Computed values

Calculations on the gas-phase protolysis Sc(Me-amd)Cp2 + CH3OH → Sc(CH3O)Cp2 + HMe-amd (HMe-amd: N,N'-dimethylacetamidine, Me-amd: N,N'-dimethylacetamidinate) with ωB97X-D3(BJ) yield a R_Sc–N (reacting bond in reactant 1) of 2.18 angstrom, a Mayer bond order in reactant 1 of the Sc–N bond involved in the reaction of 1.16, a Hirshfeld atomic charge on scandium in reactant 1 of 0.42 e, a H–O interatomic distance for the bond undergoing reaction in the second reactant of 0.96 angstrom and a Mayer bond order (MBO) of the reactive H–O bond in the second reactant of 0.98.